Computed values

Task: estimate the r2SCAN+D3(BJ) result for ordered Hf0.5Zr0.5Se2 [P2/m].
Answer: bulk modulus 34 GPa

Task: estimate the PET-OMat-S (machine-learned potential) result for Co3 Ni3 Pd1 Pt1 [Fmmm].
Answer: bulk modulus 177 GPa

Q: What does PET-MAD-S 1.6 (machine-learned potential) give for Ge4C [R-3m]?
A: The bulk modulus is 85 GPa.

Q: What does MACE-MPA-0 (machine-learned potential) give for Ge1 Pd1 Pt1 [P4/nmm]?
A: The bulk modulus is 159 GPa.

Task: estimate the SevenNet-0 (machine-learned potential) result for ordered Hg0.4Zn0.3Cd0.3S0.6Te0.4 [Cm].
Answer: bulk modulus 44 GPa

Q: What does HSE06 give for zinc-blende MgS?
A: The bulk modulus is 59 GPa.
When MgS (Fm-3m) is measured, the bulk modulus is 78.9 GPa.

Q: What does r²SCAN give for Ba2 Cu2 O3 S1 [Fmmm]?
A: The bulk modulus is 87 GPa.

Q: What does PBEsol give for Al2 Pd5 Pt1 [I4/mmm]?
A: The bulk modulus is 202 GPa.

Task: estimate the Stillinger-Weber (force field) result for ordered Cd0.8Hg0.2S0.8Te0.2 [Cm].
Answer: bulk modulus 58 GPa

Q: What does PBEsol give for ordered Ba0.5Sr0.5SeO4 [R-3]?
A: The bulk modulus is 44 GPa.

Task: estimate the PET-MAD-S 1.6 (machine-learned potential) result for C2 P1 Sn1 Ta4 [P-6m2].
Answer: bulk modulus 166 GPa

Q: What does PBEsol give for Al2 Ba1 Ge2 La1 [P-3m1]?
A: The bulk modulus is 61 GPa.

Task: estimate the PBEsol result for C1 Sc1 Se1 Y1 [P6_3mc].
Answer: bulk modulus 113 GPa

Task: estimate the PBEsol result for Se1 Sr6 Te5 [C2/m].
Answer: bulk modulus 37 GPa

Task: estimate the PET-MAD-S 1.6 (machine-learned potential) result for Al1 Ti3 V2 [Cmmm] (remark: doubtful: it relaxed to a cell whose proportions differ from the given one's by over 8%).
Answer: bulk modulus 118 GPa

Task: estimate the PET-MAD-S 1.6 (machine-learned potential) result for Ba1 Br2 Mg1 S2 Sr1 [Cmcm].
Answer: bulk modulus 40 GPa

Q: What does PET-OMat-S (machine-learned potential) give for CoAu2Zn5 [I4/mmm]?
A: The bulk modulus is 111 GPa.

Q: What does PBEsol give for Cd1 Hg1 S3 Zn1 [Cc]?
A: The bulk modulus is 66 GPa.

Q: What does PET-OMat-S (machine-learned potential) give for Pt1 Rh2 Ru1 [I4/mmm]?
A: The bulk modulus is 261 GPa.

Task: estimate the r2SCAN+rVV10 result for C2 N2 Ni1 Se2 [C2/m].
Answer: bulk modulus 27 GPa

Task: estimate the PET-OMAD-S (machine-learned potential) result for Al4 Cu1 Mo10 Rh1 [I-42m].
Answer: bulk modulus 220 GPa

Task: estimate the PBEsol result for Au1 Ga2 Sc3 [P4/mmm].
Answer: bulk modulus 94 GPa

Task: estimate the EAM (force field) result for Ti6WCo5 [Immm].
Answer: bulk modulus 135 GPa

Q: What does PBEsol give for As1 Mo2 S2 [P2_1/m]?
A: The bulk modulus is 117 GPa.

Q: What does r²SCAN give for As3 Ge2 Li1 [Imm2]?
A: The bulk modulus is 49 GPa.

Task: estimate the PBEsol result for Co2 Cu2 Ni1 [R-3m].
Answer: bulk modulus 202 GPa

Task: estimate the PBEsol result for ordered Mg0.5Zn0.5Se [Pmn2_1].
Answer: bulk modulus 55 GPa

Q: What does r²SCAN give for Au2 Ni1 Pd3 Ta2 [C222]?
A: The bulk modulus is 222 GPa.

Task: estimate the SevenNet-0 (machine-learned potential) result for Ga8 Sn1 [I4/mmm].
Answer: bulk modulus 45 GPa

Q: What does PET-MAD-S 1.6 (machine-learned potential) give for Mo1 Nb1 W4 [Amm2]?
A: The bulk modulus is 205 GPa.

Task: estimate the r2SCAN+rVV10 result for Cr1 F6 In1 Sn1 [P3] (remark: doubtful).
Answer: bulk modulus 27 GPa

Q: What does MACE-MPA-0 (machine-learned potential) give for Al2 Ga1 In2 Pt1 [P-4m2]?
A: The bulk modulus is 69 GPa.